DFT results

- alpha-cristobalite GeO2 (P41212), (101) surface, 4.1 Å film: PBEsol γ_surf 0.34 J m⁻²